Simulation summary

At the r²SCAN level, Mo at the Rh Σ3 (111)[1-10] symmetric tilt GB (fcc) (one solute per 0.75 nm² of boundary area) (remark: this method missed its lab check) shows a ΔE_seg for the most stable segregation site, bulk Rh substitutional reference (negative = attractive) of -0.06 eV.
According to GGA-PBEsol, Ge segregant at the Ti-terminated Rh(111)/TiN(111) coincidence interface (1 solute per 1.00 nm², 16:13 surface unit cell match, twist angle 13.9°, TiN strain -0.4% and -0.4%) (remark: not checked against measurements; an idealized interface, with no sites tried inside the TiN) has a ΔE_seg for the most stable segregation site, bulk Rh substitutional reference (negative = attractive) of -0.11 eV.
At the RPBE level, Rh(111)/Ru(0001) (coherent interface, interfacial solute: Ti) (1 solute per 0.75 nm², 1:1 surface unit cell match, twist angle 0°, Ru strain -0.6% and -0.6%) (remark: not checked against measurements; an idealized interface, with no sites tried inside the Ru) shows a ΔE_seg for the most stable segregation site, bulk Rh substitutional reference (negative = attractive) of 0.12 eV.
At the r²SCAN level, Nb at the Rh/β-Si3N4 coincidence phase boundary, (111) plane of Rh against (0001) plane of β-Si3N4 (1 solute per 1.56 nm², 25:3 surface unit cell match, twist angle 30°, Si3N4 strain 2% and 2%) (remark: not checked against measurements; an idealized interface, with no sites tried inside the Si3N4) shows a ΔE_seg for the most stable segregation site, bulk Rh substitutional reference (negative = attractive) of -0.54 eV.
At the RPBE level, copper at the coincidence-lattice interface between Rh(111) and the N-terminated (000-1) face of wurtzite-structure AlN (1 solute per 0.75 nm², 4:3 surface unit cell match, twist angle 30°, AlN strain -0.1% and -0.1%) (remark: not checked against measurements; an idealized interface, with no sites tried inside the AlN) shows a ΔE_seg for the most stable segregation site, bulk Rh substitutional reference (negative = attractive) of -0.50 eV.
According to r²SCAN, Nb at the coincidence interface of Rh(111) with Al-terminated α-Al2O3(0001) (substituting for Rh 3.2 Å from the interface plane, one solute atom per 0.75 nm², matched at 3:1 surface cells, rotated by 30°, Al2O3 strained by -2.2% and -2.2%) (remark: not checked against measurements; an idealized interface, with no sites tried inside the Al2O3; the cell's two interfaces act on each other across the thin layer; a lower structure may exist; the host has moments that may be an artifact) has an E_seg relative to a substitutional site in bulk Rh (negative if bound) of -0.33 eV.